Simulation summary

crystal & space group & system & theory & remark & result & expt. \\
\hline
Rb2Te5 & C2/m & (001) surface, 15.3 Å film & DFT-PBEsol & - & calculated bandgap energy 0.38 eV & - \\
PbZn$_2$CdSSe$_3$ & Pmm2, no. 25 & - & PET-OMAD-S (machine-learned potential) & doubtful: the cell and its end members may not have kept one structure & ΔE$_{mix}$ vs. Pmm2 PbCd$_3$SSe$_3$ and Pmm2 PbZn$_3$SSe$_3$ 11.52 meV/atom & - \\
PdAu$_2$Sn$_2$Sb$_2$ & C2/m, no. 12 & (110) surface, 11.8 Å slab & DFT-HSE06 & - & calculated bandgap energy 0.00 eV & - \\
high-pressure delta-divanadium pentoxide & - & Hf$_{V}$, Hf doping level: 25% & DFT-PBEsol & - & calculated widest gap in the density of states around E$_F$ 1.393 eV; calculated ε(lowest unoccupied) − ε(highest occupied) 0.111 eV & undoped V2O5 (Pmmn): band gap = 2.3 eV \\
Hf$_5$TiN$_6$ & R32, no. 155 & V$_{Hf}^{×}$ (site 2 of 2), 48-atom supercell, elemental reference states & vdW-DF2 & doubtful: it includes the strain energy of another functional's geometry & E$_f$ 2.58 eV & - \\
W$_2$V$_2$S$_5$Te$_3$ & P3m1, no. 156 & Nb$_{W}$ (next to 6 Te), 1-in-6 replacement & DFT (LDA) & - & density of states within about 0.4 eV of the Fermi energy 0.543 states/eV per atom; spin polarization P close to the Fermi level -6.61 %; M$_{tot}$ per cell 3.134 μ_B; maximum spin magnetic moment on a single atom 0.469 μ_B & - \\
La$_2$Pt$_3$NiIn$_2$ & P3m1, no. 156 & (11$\bar{2}$0) surface, 6.9 Å slab & HISS & - & calculated bandgap energy 0.00 eV & - \\
AlB2-type tantalum diboride & P6/mmm, no. 191 & W$_{Ta}$, 1-in-8 replacement & optB88-vdW & doubtful: it includes the strain energy of another functional's geometry & energy of substitution 1.77 eV & - \\
Ti$_3$Ta$_4$NbC$_4$ & P3m1, no. 156 & Ti$_{Ta}^{×}$ (site 3 of 4), supercell of 48 atoms & DFT-r2SCAN & - & avg. 1NN radial relaxation around the defect (+ outward, − inward) -0.004 angstrom; maximum host-atom displacement 0.015 angstrom & - \\
HfTaC2 & P4/nmm & (100) surface, 6.4 Å film & DFT (LDA) & - & density of states within about 0.2 eV of the Fermi energy 0.448 states/eV per atom & - \\
Nb$_2$WMo & P4/mmm, no. 123 & (110) surface, 6.8 Å slab & DFT-HSE06 & doubtful: it includes the strain energy of another functional's geometry & surface energy σ 3.09 J m⁻² & - \\
TiVZn$_6$ & P$\bar{6}$m2, no. 187 & - & DFT-HSE06 & - & density of states within about 0.4 eV of the Fermi energy 0.391 states/eV per atom & - \\
Co$_2$Pd$_3$Ni$_2$ & R3m, no. 160 & - & rev-vdW-DF2 & - & density of states within about 0.4 eV of the Fermi energy 1.292 states/eV per atom; spin polarization P close to the Fermi level -60.68 %; maximum spin magnetic moment on a single atom 1.895 μ_B & - \\
rutile vanadium(IV) oxide & P4$_2$/mnm, no. 136 & (001) surface, 5.6 Å slab & DFT-PBEsol & - & electron work function 4.80 eV & VO2 (P21/c): work function = 4.81 eV \\
CaZnPtGe2 & I-4m2 & (100) surface, 6.2 Å film & DFT-HSE06 & doubtful: it includes the strain energy of another functional's geometry & surface energy σ 1.01 J m⁻² & - \\
Zr$_6$AuAg & I4/mmm, no. 139 & - & PET-OMat-S (machine-learned potential) & without LO-TO splitting & maximum zone-center phonon frequency (no LO-TO splitting) 205 1/cm & - \\
CaAu10Ag2 & P-1 & neutral Ag vacancy, 26-atom cell, from the pure elements & SOGGA11 & doubtful: it includes the strain energy of another functional's geometry & E$_f$ 0.70 eV & - \\
CoGeO3 & C2/c & (001) surface, 9.9 Å film & GAM & - & conduction band minimum below the vacuum level 5.12 eV & - \\
Sc$_3$BiTe$_2$ & Immm, no. 71 & - & DFT-PBEsol & - & frequency of the lowest Γ-point optical mode (negative values denote imaginary frequencies) 37.88 1/cm & - \\
V3Mo2Ru & P4/mmm & (110) surface, 4.3 Å film & MS0 & doubtful & density of states within about 0.2 eV of the Fermi energy 1.193 states/eV per atom & - \\
PbTe$_2$ & Pnnm, no. 58 & - & HISS+SOC & doubtful: the gap is so narrow that the bands may be crossed or inverted & calculated lowest direct band-gap energy E$_{dir}$ 0.133 eV & - \\
sodium azide (NaN$_3$) & R$\bar{3}$m, no. 166 & (10$\bar{1}$0) surface, 6.3 Å slab & HSE12s & - & calculated bandgap energy 3.68 eV & - \\
Mg$_4$Zn$_3$NiO$_8$ & P3m1, no. 156 & - & DFT-r2SCAN & doubtful: the run may have ended in a false, metastable or unconverged electronic or spin state & density of states within about 0.4 eV of the Fermi energy 0.165 states/eV per atom; spin polarization P close to the Fermi level -99.55 % & - \\
LaO2 & C2/m & (010) surface, 10.2 Å film & DFT-HSE06 & - & surface energy σ 0.98 J m⁻² & - \\